Computed values

compound & space group & case & theory & remark & result \\
\hline
Sr$_{4}$Bi$_{6}$O$_{19}$ & I23, #197 & Na$_\text{i}$ defect & DFT-r2SCAN & may include the filling of a band & interstitial sodium binding energy 2.62 eV; insertion voltage V$_{ins}$ (one Na atom added) 2.62 V \\
VP$_{4}$ & C2/c, #15 & Na$_\text{i}$ defect & DFT-r2SCAN & - & interstitial sodium binding energy -1.75 eV; insertion voltage V$_{ins}$ (one Na atom added) -1.75 V; partial atomic volume of a single added Na atom 13.9 Å³; Δμ$_{tot}$ of the cell upon incorporation of a single Na atom 0.09 μB \\
c-Zr3N4 & I-43d & interstitial Na & DFT-r2SCAN & may include the filling of a band & interstitial sodium binding energy -7.75 eV; insertion voltage V$_{ins}$ (one Na atom added) -7.75 V \\
CaLu2O4 & Pnma & interstitial Na & DFT-r2SCAN & may include the filling of a band & interstitial sodium binding energy -4.49 eV; insertion voltage V$_{ins}$ (one Na atom added) -4.49 V \\